crystal	case	method	remark	increase in potential energy at t = 416.4 fs [eV]
CH3-terminated Si(111)	one impact of a neutral 25 eV Ar atom, impact along the surface normal, b = 1.03 Å relative to H 2.3 Å above the top and b = 1.30 Å relative to H 2.3 Å above the top, slab at 0 K, depths from the host's highest atom, sign negative above it	r2SCAN molecular dynamics	one trajectory, not a mean	12.94